Simulation summary

We ran HSE06 on intermetallic CaGa3Al (#107) and found that its N(E) within ~0.4 eV of E_F is 0.208 states/eV per atom. We ran PBEsol on an Ir atom occupying a Ru lattice site (IrRu) (site 1 of 2) in barium lanthanum ruthenium oxide (Ba4LaRu3O12) (#166) (1 of 6 replaced) (remark: not the ground state) and found that its N(E) within ~0.4 eV of E_F is 0.413 states/eV per atom, its spin polarization near the Fermi level is -29.66 %, its net spin magnetic moment per cell is 8.766 μ_B and its maximum local spin moment is 1.015 μ_B. We ran LDA on a neutral In vacancy in CuInSn2 (P4/mmm) (32-atom cell) and found that its N(E) within ~0.4 eV of E_F is 0.405 states/eV per atom. We ran vdW-DF3-opt2 on V substituting for Nb in HfNb2Mo (P4/mmm) (1 in 16) and found that its N(E) within ~0.4 eV of E_F is 1.183 states/eV per atom.